{"formula": "B2 ZrRu", "sg": "Pm-3m", "xc": "WC", "density of states within about 0.4 eV of the Fermi level [states/eV per atom]": 0.378}
{"formula": "NbMo", "sg": "Pm-3m, No. 221", "xc": "DFT (LDA)", "density of states within about 0.4 eV of the Fermi level [states/eV per atom]": 0.645, "shear modulus (Hill average) [GPa]": 92.08, "Young's modulus (Hill average) [GPa]": 245.4, "highest zone-centre vibration of the computed cell [cm⁻¹]": 262.0, "Poisson's ratio (Hill average)": 0.333, "longitudinal speed of sound in a polycrystal [km/s]": 6.114}
{"formula": "MgAl7", "sg": "P-6m2", "xc": "PBE+D3", "density of states within about 0.4 eV of the Fermi level [states/eV per atom]": 0.371}
{"formula": "Hf2VB6", "sg": "R-3m, No. 166", "xc": "DFT (LDA)", "density of states within about 0.4 eV of the Fermi level [states/eV per atom]": 0.248, "shear modulus (Hill average) [GPa]": 244.9, "Young's modulus (Hill average) [GPa]": 569.1, "highest zone-centre vibration of the computed cell [cm⁻¹]": 884.4, "energy of mixing from HfB2 and VB2 in the P6/mmm structure [meV/atom]": 74.11, "Poisson's ratio (Hill average)": 0.162}
{"formula": "TaV2B6", "sg": "R-3m, No. 166", "xc": "DFT-PBE", "density of states within about 0.4 eV of the Fermi level [states/eV per atom]": 0.428}
{"formula": "Si4GeC3", "sg": "P-43m", "xc": "DFT (LDA)", "remark": "doubtful", "density of states within about 0.4 eV of the Fermi level [states/eV per atom]": 0.092}
{"formula": "ScAu", "sg": "R-3m, No. 166", "xc": "DFT (LDA)", "density of states within about 0.4 eV of the Fermi level [states/eV per atom]": 0.832}
{"formula": "ScPb3Se4", "sg": "Pm-3m, No. 221", "xc": "DFT-PBEsol", "remark": "doubtful", "density of states within about 0.4 eV of the Fermi level [states/eV per atom]": 0.501}
{"formula": "platinum", "xc": "DFT-PBEsol", "remark": "doubtful: the average over energy may be far from the value at the Fermi level itself, and can even change the other way", "density of states within about 0.4 eV of the Fermi level [states/eV per atom]": 1.486}
{"formula": "HfNbC2", "sg": "P4/mmm, No. 123", "case": "1 + 1 superlattice", "xc": "DFT-r2SCAN", "density of states within about 0.4 eV of the Fermi level [states/eV per atom]": 0.277, "shear modulus (Hill average) [GPa]": 210.5, "Young's modulus (Hill average) [GPa]": 504.3, "Drude plasma energy (mean over directions) [eV]": 6.207, "Drude plasma energy (in the basal plane) [eV]": 5.955, "Drude plasma energy (along c) [eV]": 6.681}
{"formula": "NbIn3", "sg": "Fm-3m, No. 225", "xc": "DFT-PBEsol", "density of states within about 0.4 eV of the Fermi level [states/eV per atom]": 1.264, "highest zone-centre vibration of the computed cell [cm⁻¹]": 120.1}
{"formula": "CaPb", "sg": "P4/mmm", "xc": "DFT-PBE", "density of states within about 0.4 eV of the Fermi level [states/eV per atom]": 0.487}
{"formula": "B1 niobium(IV) carbide", "xc": "DFT-r2SCAN", "density of states within about 0.4 eV of the Fermi level [states/eV per atom]": 0.340}
{"formula": "purple plague (AuAl2)", "xc": "PBE+D3(BJ)", "density of states within about 0.4 eV of the Fermi level [states/eV per atom]": 0.297, "Drude plasma energy (mean over directions) [eV]": 7.633, "resistivity times mean free path, ρλ (mean over directions) [10⁻¹⁶ Ω m²]": 10.11}
{"formula": "B2 MgAg", "sg": "Pm-3m", "xc": "BLYP", "density of states within about 0.4 eV of the Fermi level [states/eV per atom]": 0.293}
{"formula": "Y4Se3S", "sg": "Pm-3m, No. 221", "xc": "DFT-PBEsol", "density of states within about 0.4 eV of the Fermi level [states/eV per atom]": 0.449, "shear modulus (Hill average) [GPa]": 37.48, "Young's modulus (Hill average) [GPa]": 98.95, "highest zone-centre vibration of the computed cell [cm⁻¹]": 243.8, "energy of mixing from YS and YSe in the Fm-3m structure [meV/atom]": 17.95, "Poisson's ratio (Hill average)": 0.320}
{"formula": "niobium metal", "xc": "DFT-PBEsol", "remark": "doubtful", "density of states within about 0.4 eV of the Fermi level [states/eV per atom]": 1.350}
{"formula": "HfScN2", "sg": "P4/mmm, No. 123", "xc": "SCAN", "density of states within about 0.4 eV of the Fermi level [states/eV per atom]": 0.192}
{"formula": "AlB2-type ScB2", "sg": "P6/mmm", "xc": "DFT-PBE", "density of states within about 0.4 eV of the Fermi level [states/eV per atom]": 0.298}
{"formula": "Hf3NbB8", "sg": "P6/mmm, No. 191", "xc": "DFT-PBE", "density of states within about 0.4 eV of the Fermi level [states/eV per atom]": 0.178, "energy of mixing from HfB2 and NbB2 in the P6/mmm structure [meV/atom]": 0.258}
{"formula": "rock salt scandium monoselenide", "sg": "Fm-3m, No. 225", "xc": "WC", "density of states within about 0.4 eV of the Fermi level [states/eV per atom]": 0.578}
{"formula": "CuPt", "sg": "P4/mmm", "xc": "DFT-PBEsol", "remark": "doubtful", "density of states within about 0.4 eV of the Fermi level [states/eV per atom]": 0.843}
{"formula": "ZrAl", "sg": "P4/mmm, No. 123", "xc": "DFT (LDA)", "density of states within about 0.4 eV of the Fermi level [states/eV per atom]": 0.731}
{"formula": "rock-salt YAs", "sg": "Fm-3m", "xc": "SCAN", "density of states within about 0.4 eV of the Fermi level [states/eV per atom]": 0.081}
{"formula": "LuTiH4", "sg": "P4/mmm", "xc": "DFT-PBEsol", "density of states within about 0.4 eV of the Fermi level [states/eV per atom]": 0.300, "shear modulus (Hill average) [GPa]": 59.50, "Young's modulus (Hill average) [GPa]": 153.0, "highest zone-centre vibration of the computed cell [cm⁻¹]": 1290, "energy of mixing from LuH2 and TiH2 in the Fm-3m structure [meV/atom]": 36.93, "Poisson's ratio (Hill average)": 0.286}
{"formula": "AlB2-type TiB2", "sg": "P6/mmm", "xc": "DFT (LDA)", "density of states within about 0.4 eV of the Fermi level [states/eV per atom]": 0.131}
{"formula": "Cu", "sg": "Fm-3m", "xc": "DFT (LDA)", "density of states within about 0.4 eV of the Fermi level [states/eV per atom]": 0.320}
{"formula": "indium", "sg": "Cmce, No. 64", "xc": "WC", "density of states within about 0.4 eV of the Fermi level [states/eV per atom]": 0.299}
{"formula": "hafnium", "sg": "Fm-3m, No. 225", "xc": "RPBE", "density of states within about 0.4 eV of the Fermi level [states/eV per atom]": 1.476}
{"formula": "AlB2-type HfB2", "sg": "P6/mmm", "xc": "DFT-PBE", "density of states within about 0.4 eV of the Fermi level [states/eV per atom]": 0.091}
{"formula": "YLu2B6", "sg": "R-3m, No. 166", "xc": "WC", "density of states within about 0.4 eV of the Fermi level [states/eV per atom]": 0.294}
{"formula": "Ru4AlSi3", "sg": "Im-3m, No. 229", "xc": "DFT-r2SCAN", "density of states within about 0.4 eV of the Fermi level [states/eV per atom]": 0.201}